r2SCAN+D3(BJ)-ATM run on dicalcium aluminate (Ca2Al2O5) (Ima2, No. 46), Zr_Ca, 1 out of 8 finished: net magnetic moment of the simulation cell (spin only) = 2 μ_B, largest local magnetic moment (spin contribution) = 0.706 μ_B
r2SCAN run on wolframite-type MgMoO4 (P2/c), In substituting for Mo, 1 in 4 finished: net magnetic moment of the simulation cell (spin only) = 3 μ_B, largest local magnetic moment (spin contribution) = 0.787 μ_B
r2SCAN run on InSb (P3m1), Te substituting for In, 1 in 18 (remark: doubtful: the moment doesn't fit the electron count, so bands are partly filled on this k-mesh) finished: net magnetic moment of the simulation cell (spin only) = 0.750 μ_B, largest local magnetic moment (spin contribution) = 0.207 μ_B
rVV10 run on TaTe2H (R3m, No. 160), V_H[0], supercell of 28 atoms (remark: doubtful: the moment doesn't fit the electron count, so bands are partly filled on this k-mesh) finished: net magnetic moment of the simulation cell (spin only) = 0.852 μ_B, largest local magnetic moment (spin contribution) = 0.094 μ_B
OFR2 run on RbLiCrO4 (P6_3, No. 173), F_O (5-fold site), 1 out of 24 finished: net magnetic moment of the simulation cell (spin only) = 1 μ_B, largest local magnetic moment (spin contribution) = 0.855 μ_B
HSE06 run on RhCo3 (Pm-3m), Au substituting for Rh, 1 in 8 (remark: doubtful) finished: net magnetic moment of the simulation cell (spin only) = 55.58 μ_B
CAM-B3LYP run on gadolinium sesquichloride (Gd2Cl3) (C2/m, No. 12), Gd_i[0], supercell of 30 atoms finished: net magnetic moment of the simulation cell (spin only) = 94 μ_B, largest local magnetic moment (spin contribution) = 7.541 μ_B
WC run on SrAgTeF (P4/nmm, No. 129), Bi_Te, 1 out of 8 (remark: doubtful) finished: net magnetic moment of the simulation cell (spin only) = 0.305 μ_B, largest local magnetic moment (spin contribution) = 0.108 μ_B